{"formula": "o-hafnia", "sg": "Pca21", "case": "aluminum–tantalum complex (AlHf–TaHf), charge +1, spin 1/2, about C1 symmetry, nucleus: O with 3 Hf at 2.02 to 2.22 Å, 2.68 Å from the atom with the most spin", "xc": "r2SCAN on HSE06 geometries", "remark": "the electron may be partly the host's own; in a test radical the isotropic part was over 25% off the all-electron value", "isotropic ¹⁷O hyperfine constant A_iso [MHz]": -13.9, "axial component of the ¹⁷O hyperfine tensor, (A∥ − A_iso)/2 [MHz]": -11.3}